First-principles data

Compound & Space group & Theory & Mixing energy relative to ScN and GaN in the F-43m structure [meV atom⁻¹] \\
\hline
ordered Sc0.25Ga0.75N & P-43m & DFT-LDA & 65.17 \\